Calculated properties

DFT-PBEsol predicts that GaAlW2S8 (#8) has a speed of sound (longitudinal, polycrystalline) of 4.698 km s⁻¹, a shear sound speed (polycrystalline) of 2.822 km s⁻¹ and a θD^el of 354.8 K. DFT-PBEsol predicts that Bi2Ti4SbAs5 (#6) has a speed of sound (longitudinal, polycrystalline) of 4.807 km s⁻¹, a shear sound speed (polycrystalline) of 2.714 km s⁻¹ and a θD^el of 338.3 K. PET-OMAD-S (machine-learned potential) gives A15 AuZr3 a speed of sound (longitudinal, polycrystalline) of 4.533 km s⁻¹, a shear sound speed (polycrystalline) of 2.500 km s⁻¹ and a θD^el of 304.6 K. DFT-PBEsol gives Ni5Ge (#65) a speed of sound (longitudinal, polycrystalline) of 5.935 km s⁻¹, a shear sound speed (polycrystalline) of 2.965 km s⁻¹ and a θD^el of 448.8 K. DFT-PBEsol gives AlGaIn2Sb3As (#1) a speed of sound (longitudinal, polycrystalline) of 4.007 km s⁻¹, a shear sound speed (polycrystalline) of 2.225 km s⁻¹ and a θD^el of 237.8 K. PET-OMAD-S (machine-learned potential) gives SnPtZr (#216) a speed of sound (longitudinal, polycrystalline) of 4.493 km s⁻¹, a shear sound speed (polycrystalline) of 2.400 km s⁻¹ and a θD^el of 288.5 K. MACE-MPA-0 (machine-learned potential) gives ZrHf3C (#221) a speed of sound (longitudinal, polycrystalline) of 4.176 km s⁻¹, a shear sound speed (polycrystalline) of 2.223 km s⁻¹ and a θD^el of 277.2 K. DFT-PBEsol gives Pd3Pt3Cu2 (Immm) a speed of sound (longitudinal, polycrystalline) of 4.529 km s⁻¹, a shear sound speed (polycrystalline) of 2.092 km s⁻¹ and a θD^el of 291.5 K. DFT-PBEsol gives PbSn5Te6 (#162) a speed of sound (longitudinal, polycrystalline) of 3.155 km s⁻¹, a shear sound speed (polycrystalline) of 1.679 km s⁻¹ and a θD^el of 176.0 K. DFT-PBEsol gives HgBeS2 (#122) a speed of sound (longitudinal, polycrystalline) of 4.503 km s⁻¹, a shear sound speed (polycrystalline) of 2.371 km s⁻¹ and a θD^el of 297.1 K. PET-MAD-S 1.6 (machine-learned potential) gives Rb4ClBr3 (Pm-3m) a speed of sound (longitudinal, polycrystalline) of 2.740 km s⁻¹, a shear sound speed (polycrystalline) of 1.583 km s⁻¹ and a θD^el of 152.5 K. DFT-PBEsol predicts that Cu3Co6NbTa2 (#71) has a speed of sound (longitudinal, polycrystalline) of 5.291 km s⁻¹, a shear sound speed (polycrystalline) of 2.315 km s⁻¹ and a θD^el of 339.7 K.